Task: estimate the DFT (r2SCAN) result for the 197Au Mössbauer spectrum of Sc4Ag3Au2 (No. 164).
Answer: quadrupole splitting (QS) at the Au site 1.31 mm/s, gold electric field gradient (V_zz) 12.3 ×10²¹ V/m² and electric field gradient asymmetry η at the gold nucleus 0.00

Task: estimate the DFT (r2SCAN) result for the 197Au Mössbauer spectrum of La6AgAu (No. 139).
Answer: quadrupole splitting (QS) at the Au site -1.09 mm/s, gold electric field gradient (V_zz) -10.2 ×10²¹ V/m² and electric field gradient asymmetry η at the gold nucleus 0.00

Q: What does DFT (r2SCAN) give for the 197Au Mössbauer spectrum of TiAgAuIn (No. 119)?
A: The quadrupole splitting (QS) at the Au site is -0.16 mm/s, the gold electric field gradient (V_zz) is -1.50 ×10²¹ V/m² and the electric field gradient asymmetry η at the gold nucleus is 0.00.

Q: What does DFT (r2SCAN) give for the 193Ir Mössbauer spectrum of Rh3Ir (No. 65)?
A: The quadrupole splitting (QS) at the Ir site is -0.35 mm/s, the iridium electric field gradient (V_zz) is -2.21 ×10²¹ V/m² and the electric field gradient asymmetry η at the iridium nucleus is 0.40.

Q: What does DFT (r2SCAN) give for the 197Au Mössbauer spectrum of CoAuSe4 (No. 10)?
A: The quadrupole splitting (QS) at the Au site is 2.60 mm/s, the gold electric field gradient (V_zz) is 24.1 ×10²¹ V/m² and the electric field gradient asymmetry η at the gold nucleus is 0.29.

Q: What does DFT (r2SCAN) give for the 193Ir Mössbauer spectrum of LaIrPdSn2 (P4/nmm)?
A: The quadrupole splitting (QS) at the Ir site is 0.04 mm/s, the iridium electric field gradient (V_zz) is 0.24 ×10²¹ V/m² and the electric field gradient asymmetry η at the iridium nucleus is 0.00.

Q: What does DFT (r2SCAN) give for the 197Au Mössbauer spectrum of Zr6NiAu2 (No. 189)?
A: The quadrupole splitting (QS) at the Au site is 3.48 mm/s, the gold electric field gradient (V_zz) is 32.8 ×10²¹ V/m² and the electric field gradient asymmetry η at the gold nucleus is 0.00.

Task: estimate the DFT (r2SCAN) result for the 193Ir Mössbauer spectrum of Ca2IrGe2 (No. 12).
Answer: quadrupole splitting (QS) at the Ir site -1.91 mm/s, iridium electric field gradient (V_zz) -12.2 ×10²¹ V/m² and electric field gradient asymmetry η at the iridium nucleus 0.29

Task: estimate the DFT (r2SCAN) result for the 197Au Mössbauer spectrum of ScAu2Zn (P4/mmm).
Answer: quadrupole splitting (QS) at the Au site -0.80 mm/s, gold electric field gradient (V_zz) -7.56 ×10²¹ V/m² and electric field gradient asymmetry η at the gold nucleus 0.00

Task: estimate the DFT (r2SCAN) result for the 197Au Mössbauer spectrum of La2RuAuIn (No. 11).
Answer: quadrupole splitting (QS) at the Au site 2.50 mm/s, gold electric field gradient (V_zz) 20.7 ×10²¹ V/m² and electric field gradient asymmetry η at the gold nucleus 0.96

Task: estimate the DFT (r2SCAN) result for the 197Au Mössbauer spectrum of Ca8MgAu2 (No. 12).
Answer: quadrupole splitting (QS) at the Au site -0.53 mm/s, gold electric field gradient (V_zz) -4.92 ×10²¹ V/m² and electric field gradient asymmetry η at the gold nucleus 0.27

Q: What does DFT (r2SCAN) give for the 197Au Mössbauer spectrum of CaAu2Sn (No. 194)?
A: The quadrupole splitting (QS) at the Au site is -0.26 mm/s, the gold electric field gradient (V_zz) is -2.45 ×10²¹ V/m² and the electric field gradient asymmetry η at the gold nucleus is 0.00.

Q: What does r2SCAN+rVV10 give for the 193Ir Mössbauer spectrum of La3IrSb (Pnma)?
A: The quadrupole splitting (QS) at the Ir site is -3.69 mm/s, the iridium electric field gradient (V_zz) is -22.6 ×10²¹ V/m² and the electric field gradient asymmetry η at the iridium nucleus is 0.61.

Task: estimate the DFT (r2SCAN) result for the 197Au Mössbauer spectrum of Ca2LaAu (No. 62).
Answer: quadrupole splitting (QS) at the Au site 2.59 mm/s, gold electric field gradient (V_zz) 21.7 ×10²¹ V/m² and electric field gradient asymmetry η at the gold nucleus 0.89

Task: estimate the DFT (r2SCAN) result for the 193Ir Mössbauer spectrum of Nb3Ir2In3 (No. 189).
Answer: quadrupole splitting (QS) at the Ir site -0.48 mm/s, iridium electric field gradient (V_zz) -3.10 ×10²¹ V/m² and electric field gradient asymmetry η at the iridium nucleus 0.00

Q: What does DFT (r2SCAN) give for the 197Au Mössbauer spectrum of Pd2AuSn2 (P3m1)?
A: The quadrupole splitting (QS) at the Au site is -1.72 mm/s, the gold electric field gradient (V_zz) is -16.2 ×10²¹ V/m² and the electric field gradient asymmetry η at the gold nucleus is 0.00.

Task: estimate the DFT (r2SCAN) result for the 193Ir Mössbauer spectrum of SrIrF6 (No. 225).
Answer: quadrupole splitting (QS) at the Ir site -7.30 mm/s, iridium electric field gradient (V_zz) -47.3 ×10²¹ V/m² and electric field gradient asymmetry η at the iridium nucleus 0.00

Q: What does DFT (r2SCAN) give for the 193Ir Mössbauer spectrum of BaIrAl3 (No. 74)?
A: The quadrupole splitting (QS) at the Ir site is -2.15 mm/s, the iridium electric field gradient (V_zz) is -12.4 ×10²¹ V/m² and the electric field gradient asymmetry η at the iridium nucleus is 0.92.

Task: estimate the DFT (r2SCAN) result for the 197Au Mössbauer spectrum of NaAuSe2 (No. 14).
Answer: quadrupole splitting (QS) at the Au site 2.21 mm/s, gold electric field gradient (V_zz) 20.6 ×10²¹ V/m² and electric field gradient asymmetry η at the gold nucleus 0.22

Q: What does r2SCAN+rVV10 give for the 197Au Mössbauer spectrum of CsAuCmTe3 (No. 63)?
A: The quadrupole splitting (QS) at the Au site is -0.98 mm/s, the gold electric field gradient (V_zz) is -8.78 ×10²¹ V/m² and the electric field gradient asymmetry η at the gold nucleus is 0.59.

Task: estimate the DFT (r2SCAN) result for the 193Ir Mössbauer spectrum of IrCu5Ga2 (No. 55).
Answer: quadrupole splitting (QS) at the Ir site -2.30 mm/s, iridium electric field gradient (V_zz) -13.0 ×10²¹ V/m² and electric field gradient asymmetry η at the iridium nucleus 0.97

Task: estimate the DFT (r2SCAN) result for the 193Ir Mössbauer spectrum of NdIr2Si2 (No. 139).
Answer: quadrupole splitting (QS) at the Ir site -0.69 mm/s, iridium electric field gradient (V_zz) -4.50 ×10²¹ V/m² and electric field gradient asymmetry η at the iridium nucleus 0.00

Task: estimate the DFT (r2SCAN) result for the 197Au Mössbauer spectrum of Cu8Au2Ga (No. 2).
Answer: quadrupole splitting (QS) at the Au site 0.42 mm/s, gold electric field gradient (V_zz) 3.86 ×10²¹ V/m² and electric field gradient asymmetry η at the gold nucleus 0.29

Q: What does DFT (r2SCAN) give for the 197Au Mössbauer spectrum of Ca2AgAu2Zn (No. 72)?
A: The quadrupole splitting (QS) at the Au site is -0.37 mm/s, the gold electric field gradient (V_zz) is -3.20 ×10²¹ V/m² and the electric field gradient asymmetry η at the gold nucleus is 0.72.